First-principles data

With r2SCAN+rVV10, we obtain for the reaction O-Zr(NMe2)(OH)2* + H2O → O-Zr(OH)3* + HNMe2 (co-reactant's ligand exchange; following O-H* + Zr(NMe2)4 → O-Zr(NMe2)3* + HNMe2 and then O-Zr(NMe2)3* + H2O → O-Zr(NMe2)2(OH)* + HNMe2 and then O-Zr(NMe2)2(OH)* + H2O → O-Zr(NMe2)(OH)2* + HNMe2; the grafted Zr is bonded to one O and one OH of the surface) on α-cristobalite SiO2(101) surface with 4.9 single silanol groups/nm² (1.63 nm² cell) (remark: this method missed its lab check on barriers) an activation barrier (from the adsorbed state) of 0.36 eV, a transition-state energy (relative to the separated reactants) of -0.52 eV, a reverse barrier (from the adsorbed products) of 1.08 eV and an overall barrier (largest rise from any state to a later one, desorption included) of 1.06 eV.